Computed values

Cd3S2Te (P-3m1, no. 164) by WC -> average DOS within approximately ±0.4 eV of the Fermi level 0.195 states/eV per atom
wurtzite GaAs (P6_3mc, no. 186) by PBEsol -> me* 0.03 m₀ [lab value: GaAs (F-43m): electron mass = 0.07 m_e (300 K)]